Crystal	Space group	Case	Functional	Remark	Result	experiment
GdCu$_{2}$Si$_{2}$	I4/mmm	(100) slab, d$_{slab}$ = 4.0 Å	DFT-PBEsol	-	average nearest-neighbor distance 2.452 Å; geometric slab thickness excluding atomic radii 2.201 Å; closest atom–atom distance 2.334 Å	-
Cs$_{2}$PdS$_{2}$	Cmc2$_{1}$	-	r2SCAN+SOC	-	calculated largest energy gap near the Fermi level 1.270 eV; calculated HOMO-LUMO energy gap ΔE$_{HL}$ 1.270 eV	-
La$_{2}$Pt$_{4}$InSi$_{3}$	P-4m2	neutral In on the Pt site (InPt) (site 2 of 3), 30 atoms per supercell	DFT-r2SCAN	-	DOS within ~0.4 eV of E$_{F}$ 0.452 states/eV per atom	-
RbMg4P2As	P4/mmm	neutral Rb vacancy, 32-atom cell	DFT-HSE06	-	calculated largest energy gap near the Fermi level 1.848 eV; calculated HOMO-LUMO energy gap ΔE$_{HL}$ 0.000 eV	-
Mg$_{2}$CuAs$_{2}$O$_{8}$	P-1	-	DFT-HSE06	-	net magnetic moment μ 0.08 μB/atom	-
In$_{6}$NPAs$_{4}$	Pm	neutral Cu at an interstitial site (Cu$_{\mathrm{i}}$), 24-atom supercell, referenced to the pure elements	DFT-PBEsol	-	formation enthalpy 0.90 eV	-
Fe$_{4}$Al$_{3}$	-	(001)-cut slab, approximately 10 Å thick, {100} in cubic notation	PBEsol+SOC	-	DOS within ~0.2 eV of E$_{F}$ 0.725 states/eV per atom; largest local magnetic moment (spin contribution) 2.009 μ_B; maximum absolute local orbital moment 0.051 μ_B	-
HfIn$_{2}$	-	(001)-cut slab, ≈13-Å-thick layer	DFT-HSE06	-	work function 3.86 eV	-
Ga3Al2NP4	-	(010) film, about 8 Å thick (on the ordered crystal's own axes)	DFT-HSE06	-	electron affinity χ 3.83 eV	-
ZrRhAs	F-43m	-	DFT-PBEsol	-	longitudinal sound velocity v$_{l}$ (polycrystalline) 5.527 km/s; shear sound speed (polycrystalline) 2.796 km/s; Θ$_{D}$ (elastic) 354.0 K	-
YAgOSe	R-3m	(11-20) slab, d$_{slab}$ = 5.9 Å	DFT-HSE06	-	average nearest-neighbor distance 2.388 Å; geometric slab thickness excluding atomic radii 4.835 Å; closest atom–atom distance 2.136 Å	-
ordered Hf$_{0.2}$Zr$_{0.8}$N	I4/mmm	-	DFT-r2SCAN	-	a-axis lattice constant 3.229 Å; c 22.92 Å	-
Pb2CdSSe2	C2	-	Hartree-Fock	-	calculated band gap 5.63 eV	-
O3-NaCoO$_{2}$	R-3m	(11-20) slab, d$_{slab}$ = 5.8 Å	DFT-HSE06	doubtful	ionisation energy 5.87 eV	-
zinc-blende AlN	-	substitutional Co on the Al site (CoAl), with 6.25% cobalt	DFT-HSE06	-	calculated largest energy gap near the Fermi level 1.539 eV; calculated HOMO-LUMO energy gap ΔE$_{HL}$ 1.372 eV; net spin magnetization integrated over the cell 4 μ_B; largest local magnetic moment (spin contribution) 2.918 μ_B	undoped AlN (zinc blende, F-43m): band gap = 5.34 eV (indirect)
Zr$_{5}$Al$_{2}$Sn	Fmmm	-	DFT-r2SCAN	-	a-axis lattice constant 10.44 Å; b 10.45 Å; c 12.55 Å	-
Co4NiAg3	Cmmm	-	PET-OMat-S (machine-learned potential)	-	Voigt–Reuss–Hill shear modulus 41.52 GPa; polycrystalline Young's modulus (Hill) 113.2 GPa; ω$_{max}$(Γ) of the simulation cell 242.3 cm⁻¹; Voigt-Reuss-Hill Poisson ratio ν$_{VRH}$ 0.364; longitudinal sound velocity v$_{l}$ (polycrystalline) 4.525 km/s; shear sound speed (polycrystalline) 2.093 km/s	-
Hf$_{2}$Zr$_{4}$AgAu	P4/mmm	-	SCAN+rVV10	doubtful: it includes the strain energy of another functional's geometry	ΔH$_{mix}$ relative to HfZr$_{2}$Ag (P4/mmm) and HfZr$_{2}$Au (P4/mmm) -4.719 meV per atom	-
Ca$_{2}$Pt$_{4}$Zn$_{3}$Ga	P-4m2	neutral native Ca interstitial (Ca$_{\mathrm{i}}$), 30-atom supercell, referenced to the pure elements	MS0	doubtful: it includes the strain energy of another functional's geometry	formation enthalpy 2.46 eV	-
Sc2ZrIn	-	(100) film, about 13 Å thick ({110} on the underlying tetragonal axes), with Ti for the outermost Sc	DFT-HSE06	-	DOS within ~0.2 eV of E$_{F}$ 0.863 states/eV per atom	-
WTiO$_{4}$	I4$_{1}$md	(110) slab, d$_{slab}$ = 7.1 Å	DFT-r2SCAN	-	DOS within ~0.2 eV of E$_{F}$ 0.295 states/eV per atom	-
ordered Hg$_{0.5}$Zn$_{0.5}$Se$_{0.25}$Te$_{0.75}$	P3m1	-	PET-OMAD-S (machine-learned potential)	without LO-TO splitting	highest optical phonon frequency at Γ 187 cm⁻¹	-
Sc$_{4}$ZrAg	P4/mmm	(110) slab, d$_{slab}$ = 9.0 Å	DFT-HSE06	-	work function 2.93 eV	-
Cu$_{3}$N	Pm-3m	substitutional vanadium on the Cu site, 1 out of 24	BEEF-vdW	-	net spin magnetization integrated over the cell 2.013 μ_B; largest local magnetic moment (spin contribution) 1.704 μ_B	-
MgSc$_{3}$Ru$_{2}$	P4/mmm	(110) slab, d$_{slab}$ = 6.8 Å	DFT (LDA)	doubtful: it includes the strain energy of another functional's geometry	surface energy 1.79 J m-2	-
Ag	-	(311) slab, d$_{slab}$ = 9.8 Å	DFT-HSE06	-	work function 4.05 eV	Ag (Fm-3m): work function = 4.52 eV
Ag$_{3}$In$_{2}$GaSe$_{6}$	C2	neutral missing Se atom (VSe) (site 3 of 6), 24-atom supercell, referenced to the pure elements	SCAN+rVV10	doubtful: it includes the strain energy of another functional's geometry	formation enthalpy 2.49 eV	-
TiNi$_{2}$ZnAl$_{4}$	I4/mmm	substitutional Sc on the Ti site (ScTi), 1 out of 4	r2SCAN+SOC	-	DOS within ~0.4 eV of E$_{F}$ 0.418 states/eV per atom	-
YScAsSe	R3m	neutral missing As atom (VAs), 28-atom supercell, referenced to the pure elements	DFT-PBEsol	-	formation enthalpy 3.67 eV	-
Fr$_{6}$H$_{2}$BrF$_{3}$	Cm	-	DFT-r2SCAN	doubtful	hole effective mass m$_{h}$* harmonically averaged over directions 8.838 mₑ	-
Fr$_{4}$OCl$_{2}$	I4/mmm	(100) slab, d$_{slab}$ = 14.5 Å	DFT-PBEsol	-	ionisation energy 2.18 eV	-
Sc2VAlO6	R3	Sn substituting for V, 1 in 4	DFT-PBEsol	-	energy of substitution 2.58 eV	-